1. amorphous In-Ga-Zn oxide (In:Ga:Zn = 1:4:1), O atom (bonded to 3 Ga at 1.80 to 2.06 Å), defect-free, quenched sample 7: r²SCAN (remark: such values missed their lab check; a learned potential made the glass) ¹⁷O C_Q 5.09 MHz, quadrupole asymmetry parameter η 0.66
2. aluminum antimonide, substitutional palladium on the aluminum site (Pd(Al)): G0W0@r2SCAN + r2SCAN+rVV10 relaxation energies (remark: spin-orbit coupling matters here, and is left out; less sure for a partly filled d or f shell; not converged with the cell's size; not checked against measurements) (−2/−1) thermodynamic transition level above the valence band edge 1.27 eV
3. bare W(110), In atom (in C2H6In; bonded to 2 C, and to 4 W of the surface) of the adsorbed product of the step InMe3 → InMe2* + Me*, coverage 0.88 per nm²: RPBE ΔSCF on r2SCAN+rVV10 geometries (remark: its lab check passed, but had no case like this; its calibration, in a metal, may not carry over; the product may have lower forms) In 3d5/2 core-level binding energy relative to E_F (calibrated against one experimental peak) 443.48 eV
4. Al(CH3)2F* → Al(CH3)2* + F* on Pt(111): harmonic transition-state theory on RPBE//rev-vdW-DF2 (remark: the barrier may be far too high, as the path may not begin at the reactant's lowest pose; a reactant or product has no intact minimum) base-10 logarithm of the reactive sticking coefficient at 300 °C -9.5
5. amorphous phase of In-Ga-Zn-O with 3:1:1 cation stoichiometry, In atom (bonded to 5 O; 3.57 Å from the defect) at an O vacancy (charge 0; the missing O was bonded to 3 In; nearest metals In at 1.7 Å, In at 1.9 Å, In at 2.0 Å, In at 3.6 Å and Zn at 3.7 Å): r²SCAN (remark: such values missed their lab check, which had only other elements; a learned potential made the glass) ¹¹⁵In quadrupole coupling C_Q (eQV_zz/h) -204 MHz, quadrupole asymmetry parameter η 0.39
6. adsorbed H atom on the Si-terminated (112) surface of tetragonal MoSi2 carrying 1.8 preadsorbed C6H6 per nm², supercell area of 1.65 nm²: rev-vdW-DF2 (remark: this method missed its lab check on clean surfaces; an adsorbed state may be short-lived) reaction energy of formation from gaseous H2 -0.36 eV
7. Si(100)-(2×1):H (one H per dimer atom), reaction Si-H* + SiMe3(NHSiMe3) → Si-NHSiMe3* + SiHMe3 (ligand's swap with surface hydrogen), cell area 1.18 nm²: r2SCAN+rVV10 (remark: not checked against measurements) adsorption energy E_ads of the reactant (negative = exothermic) -0.50 eV, reaction energy after byproduct desorption, relative to the separated reactants -0.02 eV, pre-desorption reaction energy E_rxn (vs. separated reactants) -0.40 eV, energy cost of releasing the product molecule from the surface into the gas phase 0.38 eV
8. beta-gallium oxide, substitutional cadmium on the gallium site (Cd(Ga)), most stable geometry for each charge state: r²SCAN (remark: not checked against measurements) relaxation volume (charge state +1, electron reservoir at the VBM) 8.2 Å³, relaxation volume for q = +1, E_F at the CBM 15.4 Å³